{"compound": "Pd2NiGe4", "space_group": "C2/m, #12", "method": "r²SCAN", "lattice constant a [Å]": 6.672, "lattice constant b [Å]": 3.866, "lattice constant c [Å]": 9.178, "density [g/cm³]": 8.126, "mean distance to the nearest neighbour [Å]": 2.481, "mean distance from Ge to its 6 nearest neighbours [Å]": 2.585}